Simulation summary

1. Ru(0001), with a full layer of H in fcc hollows, Cl atom (bonded to Al; one of 3 alike) of intact adsorbed AlCl3, coverage 0.99 per nm²: r²SCAN on r²SCAN+rVV10 geometries Cl Bader charge (ground state) -0.78 e, Cl Bader charge (core-hole state, incl. hole charge) -0.02 e, number of electrons gained by the adsorbate on core-hole formation from Bader analysis, which overestimates the charge transfer 0.33
2. 0.25 ML O(fcc)/Ir(111)-(2×2), Cl atom (bonded to Si; one of 3 alike) of intact adsorbed SiCl4, surface coverage 0.98 nm⁻²: r²SCAN on r²SCAN+rVV10 geometries (remark: at best metastable, as a reacted form is lower) Cl Bader charge (ground state) -0.71 e, Cl Bader charge (core-hole state, incl. hole charge) -0.02 e, number of electrons gained by the adsorbate on core-hole formation from Bader analysis, which overestimates the charge transfer 0.39
3. NiAl [Pm$\bar{3}$m], Cl trapped at a vacancy of Al, 8 Ni and 5 Al around the chlorine atom: r2SCAN meta-GGA q$_{Bader}$(Cl) -0.71 e, Cl Bader volume 15.4 Å³
4. OH-terminated amorphous HfO$_{2}$ (6.7 OH nm⁻²), Cl atom (bonded to Al; accepting an H bond from O) of intact adsorbed AlMe2Cl, surface coverage 0.84 nm⁻²: r²SCAN on r²SCAN+rVV10 geometries (remark: one small patch, and a learned potential made the glass) Cl Bader charge (ground state) -0.83 e, Cl Bader charge (core-hole state, incl. hole charge) -0.01 e, number of electrons gained by the adsorbate on core-hole formation from Bader analysis, which overestimates the charge transfer 0.11
5. bare NiSi(010), in the setting Pnma, whose b is the shortest axis, Cl atom (bonded to Si of the surface) of reacted SiH2Cl2 (split into ClH2Si (on Ni and Si) and Cl (on Si)), coverage 0.89 per nm²: r²SCAN on r²SCAN+rVV10 geometries (remark: the thin slab distorts; the surface is metastable, as it has a lower form; other products may be lower) Cl Bader charge (ground state) -0.76 e, Cl Bader charge (core-hole state, incl. hole charge) -0.09 e, number of electrons gained by the adsorbate on core-hole formation from Bader analysis, which overestimates the charge transfer 0.47
6. bare Si(100) in the p(2×2) buckled-dimer reconstruction, Cl atom (in Cl2HSi; bonded to Si; one of 2 alike) of reacted SiHCl3 (split into Cl2HSi (on Si) and Cl (on Si)), surface coverage 0.85 nm⁻²: r²SCAN on r²SCAN+rVV10 geometries (remark: other products may be lower) Cl Bader charge (ground state) -0.75 e, Cl Bader charge (core-hole state, incl. hole charge) 0.00 e, number of electrons gained by the adsorbate on core-hole formation from Bader analysis, which overestimates the charge transfer 0.39
7. Mo(110), with half a layer of O in threefold hollows (2×1), Cl atom (bonded to 3 Mo of the surface) of reacted MoCl5 (split into Cl4Mo (on Mo and O) and Cl (on Mo)), coverage 0.89 per nm²: r²SCAN on r²SCAN+rVV10 geometries (remark: other products may be lower) Cl Bader charge (ground state) -0.53 e, Cl Bader charge (core-hole state, incl. hole charge) -0.02 e, number of electrons gained by the adsorbate on core-hole formation from Bader analysis, which overestimates the charge transfer 0.57
8. bare CoSi2(111), ending in a Si-Co-Si trilayer, Cl atom (in Cl3Zr; bonded to Zr, and to Si of the surface; one of 2 alike) of reacted ZrCl4 (split into Cl3Zr (on Co and Si) and Cl (on Co and Si)), coverage 0.91 per nm²: r²SCAN on r²SCAN+rVV10 geometries (remark: other products may be lower) Cl Bader charge (ground state) -0.68 e, Cl Bader charge (core-hole state, incl. hole charge) -0.07 e, number of electrons gained by the adsorbate on core-hole formation from Bader analysis, which overestimates the charge transfer 0.58
9. hydroxylated (0001) surface of α-Al$_{2}$O$_{3}$ with a bridging OH density of 15.3 nm⁻², Cl atom (bonded to Al; accepting 2 H bonds from O) of intact adsorbed AlMe2Cl, surface coverage 0.73 nm⁻²: r²SCAN on r²SCAN+rVV10 geometries Cl Bader charge (ground state) -0.83 e, Cl Bader charge (core-hole state, incl. hole charge) 0.00 e, number of electrons gained by the adsorbate on core-hole formation from Bader analysis, which overestimates the charge transfer 0.10
10. clean (001) face of TiSi$_{2}$ in the C54 structure, Cl atom (bonded to B, and to Ti of the surface; one of 3 alike) of intact adsorbed BCl3, surface coverage 0.64 nm⁻²: r²SCAN on r²SCAN+rVV10 geometries (remark: the thin slab distorts; the surface is metastable, as it has a lower form) Cl Bader charge (ground state) -0.70 e, Cl Bader charge (core-hole state, incl. hole charge) -0.07 e, number of electrons gained by the adsorbate on core-hole formation from Bader analysis, which overestimates the charge transfer 0.48, range of initial-state Cl 2p3/2 core-level shifts among like atoms (max − min) 0.19 eV
11. TiAl$_{3}$ [I4/mmm], Cl interstitial defect, chlorine in its most stable position, adjacent to 3 Al and 2 Ti, with off-site displacement of host Al: r2SCAN meta-GGA q$_{Bader}$(Cl) -1.48 e, Cl Bader volume 18.2 Å³
12. ZrN [Fm$\bar{3}$m], interstitial Cl (Cl$_\text{i}$) diffusion, Cl on the N site with that atom kicked out in the ground state, at the highest saddle point for 3D diffusion, where Cl has 4 Zr and 4 N neighbors and host N is off-lattice: r2SCAN meta-GGA q$_{Bader}$(Cl) -0.82 e, Cl Bader volume 14.1 Å³
13. gaseous germanium dichloride (GeCl2), Cl atom (bonded to Ge; one of 2 alike), molecule in isolation: r²SCAN on r²SCAN+rVV10 geometries Cl Bader charge (ground state) -0.55 e, Cl Bader charge (core-hole state, incl. hole charge) 0.13 e
14. AlN(0001), with OH on three in four of the top Al atoms and H2O on the rest, Cl atom (bonded to Hf; accepting 3 H bonds from O; one of 4 alike) of intact adsorbed HfCl4, coverage 1.00 per nm²: r²SCAN on r²SCAN+rVV10 geometries (remark: the slab has an unscreened polarization field; the surface is metastable, as it has a lower form; at best metastable, as a reacted form is lower; a bond of the surface opens) Cl Bader charge (ground state) -0.69 e, Cl Bader charge (core-hole state, incl. hole charge) 0.03 e, number of electrons gained by the adsorbate on core-hole formation from Bader analysis, which overestimates the charge transfer 0.17, range of initial-state Cl 2p3/2 core-level shifts among like atoms (max − min) 0.35 eV
15. distorted, bare (100) slab of cubic TaN, Cl atom (bonded to Al, and to Ta of the surface; one of 2 alike) of intact adsorbed AlCl3, surface coverage 0.65 nm⁻²: r²SCAN on r²SCAN+rVV10 geometries (remark: the thin slab distorts; the surface is metastable, as it has a lower form) Cl Bader charge (ground state) -0.78 e, Cl Bader charge (core-hole state, incl. hole charge) -0.08 e, number of electrons gained by the adsorbate on core-hole formation from Bader analysis, which overestimates the charge transfer 0.33
16. PtAl$_{2}$ [Fm$\bar{3}$m], Cl trapped at a vacancy of Pt, Cl coordinated by 8 Al: r2SCAN meta-GGA q$_{Bader}$(Cl) -1.07 e, Cl Bader volume 25.9 Å³
17. bare Ge(100) in the p(2×2) buckled-dimer reconstruction, Cl atom (in Cl2HSi; bonded to Si; one of 2 alike) of reacted SiHCl3 (split into Cl2HSi (on Ge) and Cl (on Ge)), surface coverage 0.78 nm⁻²: r²SCAN on r²SCAN+rVV10 geometries (remark: other products may be lower) Cl Bader charge (ground state) -0.76 e, Cl Bader charge (core-hole state, incl. hole charge) -0.02 e, number of electrons gained by the adsorbate on core-hole formation from Bader analysis, which overestimates the charge transfer 0.34
18. low-cristobalite SiO$_{2}$ (101) facet terminated by single silanols at 4.9/nm², Cl atom (in ClH2HfO2; bonded to Hf; accepting an H bond from O) of the adsorbed product of the step O-HfCl2(OH)* + H2O → O-HfCl(OH)2* + HCl (earlier: HfCl4 binds at O-H and loses Cl as HCl, then H2O replaces the grafted group's Cl with OH, releasing HCl), surface coverage 0.61 nm⁻²: r²SCAN on r²SCAN+rVV10 geometries (remark: the product may have lower forms) Cl Bader charge (ground state) -0.67 e, Cl Bader charge (core-hole state, incl. hole charge) 0.08 e, number of electrons gained by the adsorbate on core-hole formation from Bader analysis, which overestimates the charge transfer 0.15
19. bare RuAl(110) surface, Cl atom (bonded to Al and 2 Ru of the surface) of reacted MoOCl4 (split into Cl3MoO (on Al and Ru) and Cl (on Al and Ru)), surface coverage 1.00 nm⁻²: r²SCAN on r²SCAN+rVV10 geometries (remark: other products may be lower) Cl Bader charge (ground state) -0.62 e, Cl Bader charge (core-hole state, incl. hole charge) -0.10 e, number of electrons gained by the adsorbate on core-hole formation from Bader analysis, which overestimates the charge transfer 0.57
20. adsorbate-free Al(111), Cl atom (in Cl3Hf; bonded to Hf; one of 3 alike) of the adsorbed product of the step HfCl4 → HfCl3* + Cl*, surface coverage 0.91 nm⁻²: r²SCAN on r²SCAN+rVV10 geometries (remark: the product may have lower forms) Cl Bader charge (ground state) -0.62 e, Cl Bader charge (core-hole state, incl. hole charge) 0.02 e, number of electrons gained by the adsorbate on core-hole formation from Bader analysis, which overestimates the charge transfer 0.69, range of initial-state Cl 2p3/2 core-level shifts among like atoms (max − min) 0.05 eV
21. bare amorphous InGaZnO4, Cl atom (bonded to Ga of the surface) of reacted SiH2Cl2 (split into ClH2Si (on O and Zn) and Cl (on Ga)), coverage 0.86 per nm²: r²SCAN on r²SCAN+rVV10 geometries (remark: one small patch, and a learned potential made the glass; other products may be lower) Cl Bader charge (ground state) -0.58 e, Cl Bader charge (core-hole state, incl. hole charge) 0.12 e, number of electrons gained by the adsorbate on core-hole formation from Bader analysis, which overestimates the charge transfer 0.27
22. OsAl [Pm$\bar{3}$m], interstitial Cl (Cl$_\text{i}$) diffusion, at the top of the highest barrier on the 3D diffusion pathway, 3 Al and 2 Os neighboring Cl: r2SCAN meta-GGA q$_{Bader}$(Cl) -1.06 e, Cl Bader volume 14.3 Å³
23. adsorbate-free Cu(111), Cl atom (bonded to Mo, and to 2 Cu of the surface; one of 2 alike) of intact adsorbed MoOCl4, surface coverage 1.14 nm⁻²: r²SCAN on r²SCAN+rVV10 geometries (remark: at best metastable, as a reacted form is lower) Cl Bader charge (ground state) -0.56 e, Cl Bader charge (core-hole state, incl. hole charge) -0.04 e, number of electrons gained by the adsorbate on core-hole formation from Bader analysis, which overestimates the charge transfer 0.61
24. 4H-SiC(0001), with one OH on each top Si atom, Cl atom (bonded to Al; accepting an H bond from O; one of 3 alike) of intact adsorbed AlCl3, coverage 1.02 per nm²: r²SCAN on r²SCAN+rVV10 geometries (remark: an idealized termination) Cl Bader charge (ground state) -0.78 e, Cl Bader charge (core-hole state, incl. hole charge) 0.02 e, number of electrons gained by the adsorbate on core-hole formation from Bader analysis, which overestimates the charge transfer 0.14, range of initial-state Cl 2p3/2 core-level shifts among like atoms (max − min) 0.11 eV
25. bare TiN(100), Cl atom (bonded to Ti of the surface) of adsorbed atomic Cl, coverage 0.86 per nm²: r²SCAN on r²SCAN+rVV10 geometries Cl Bader charge (ground state) -0.71 e, Cl Bader charge (core-hole state, incl. hole charge) -0.02 e, number of electrons gained by the adsorbate on core-hole formation from Bader analysis, which overestimates the charge transfer 0.31
26. an extra Cl atom in amorphous Ta4N5, in one cell, at the most stable site, with nearby atoms Ta 2.52, Ta 2.54, N 2.65, N 2.65, N 2.73, Ta 2.73, Ta 2.96, Ta 3.17, Ta 3.20 Å away: r2SCAN meta-GGA (remark: a most stable site has a host atom moved to another place, and a lower one may have been missed; a learned potential made the glass) partial charge on chlorine from Bader analysis -0.71 e, approximate partial volume of Cl 6.7 Å³, maximum host-atom displacement (Ta atom) 1.85 Å
27. bare (0001)-oriented β-Si$_{3}$N$_{4}$ surface, Cl atom (bonded to H, and to Si of the surface) of intact adsorbed HCl, surface coverage 0.67 nm⁻²: r²SCAN on r²SCAN+rVV10 geometries (remark: the surface is metastable, as it has a lower form; at best metastable, as a reacted form is lower) Cl Bader charge (ground state) -0.32 e, Cl Bader charge (core-hole state, incl. hole charge) 0.19 e, number of electrons gained by the adsorbate on core-hole formation from Bader analysis, which overestimates the charge transfer 0.28
28. bare Rh(111), Cl atom (in Cl3Hf; bonded to Hf) of the adsorbed product of the step HfCl4 → HfCl3* + Cl*, coverage 1.01 per nm²: r²SCAN on r²SCAN+rVV10 geometries (remark: the product may have lower forms) Cl Bader charge (ground state) -0.62 e, Cl Bader charge (core-hole state, incl. hole charge) 0.04 e, number of electrons gained by the adsorbate on core-hole formation from Bader analysis, which overestimates the charge transfer 0.67
29. hydroxylated ($\bar{1}$11) surface of monoclinic ZrO$_{2}$ with 4.5 bridging OH groups per nm², Cl atom (bonded to Hf, and to Zr of the surface; one of 2 alike) of intact adsorbed HfCl4, surface coverage 0.75 nm⁻²: r²SCAN on r²SCAN+rVV10 geometries (remark: a bond of the surface opens) Cl Bader charge (ground state) -0.67 e, Cl Bader charge (core-hole state, incl. hole charge) 0.03 e, number of electrons gained by the adsorbate on core-hole formation from Bader analysis, which overestimates the charge transfer 0.17, range of initial-state Cl 2p3/2 core-level shifts among like atoms (max − min) 0.08 eV
30. hydroxylated MgO(111), with 13.1 bridging OH per nm², Cl atom (no bond to the surface; accepting 3 H bonds from O) of reacted HCl (split into Cl (with no bond to the surface) and H (on O)), coverage 1.09 per nm²: r²SCAN on r²SCAN+rVV10 geometries (remark: other products may be lower) Cl Bader charge (ground state) -0.77 e, Cl Bader charge (core-hole state, incl. hole charge) 0.05 e, number of electrons gained by the adsorbate on core-hole formation from Bader analysis, which overestimates the charge transfer 0.18
31. clean hexagonal La$_{2}$O$_{3}$(0001), Cl atom (in Cl3Hf; bonded to Hf) of the adsorbed product of the step HfCl4 → HfCl3* + Cl*, surface coverage 0.83 nm⁻²: r²SCAN on r²SCAN+rVV10 geometries (remark: the product may have lower forms) Cl Bader charge (ground state) -0.67 e